First-principles data

MACE-MPA-0 (machine-learned potential) predicts that a neutral Ti vacancy (Va_Ti) in cubic titanium (Ti) (Fm-3m) (pure-element reservoirs, 36-atom supercell) has a defect formation enthalpy ΔHf of 2.08 eV. Experiment gives Ti (P63/mmc) a vacancy formation energy of 1.27 eV.

GFN1-xTB (tight binding) predicts that a substitutional As impurity at the Si site (As_Si) in rhombohedral ordered Ge0.875Si0.125 (R3) (substituted fraction x = 1/4) has an electronic DOS in a window of about ±0.4 eV centered on the Fermi energy of 0.234 states/eV per atom.

rVV10 gives rock-salt TiN (Fm-3m) an electronic DOS in a window of about ±0.2 eV centered on the Fermi energy of 0.432 states/eV per atom and an avg. Fermi velocity vF of 6.901 10⁵ m/s.

r²SCAN predicts that a neutral vacant Ru site (Va_Ru) in FeSi-type ruthenium monosilicide (P213) (supercell of 32 atoms, under ruthenium-rich conditions) (remark: doubtful: it includes the strain energy of another functional's geometry) has a defect formation enthalpy ΔHf of 1.38 eV.

GGA-PBEsol predicts that monoclinic Al3Ga6InP12Sb2 (C2) has an electronic DOS in a window of about ±0.4 eV centered on the Fermi energy of 0.155 states/eV per atom.

MACE-MPA-0+D3(BJ) (machine-learned potential) gives a neutral W antisite on the Mo site (W_Mo) in orthorhombic ordered W0.5Mo0.5Se2 (Pmmn) (pure-element reservoirs, 24-atom supercell) a defect formation enthalpy ΔHf of 0.26 eV.

MACE-MPA-0 (machine-learned potential) gives tetragonal As2Cu3Pd (P-4m2) a V/N of 15.0 A^3/atom.

HSE gives a two-dimensional (2D) nanosheet of rhombohedral ordered In0.5Ga0.5Se (R3m) (3-layer) a calculated Eg (direct) of 1.567 eV.